HISS gives MgCoGe [P4/nmm] (-0.75% biaxial strain in the (001) plane) a volume per atom of 14.9 Å³/atom.

DFT (PBEsol) gives WPt<sub>2</sub> [No. 71] (under uniaxial strain of -2.25% in the [100] direction) a lowest zone-center optical phonon frequency (negative if imaginary) of 111.4 cm^-1.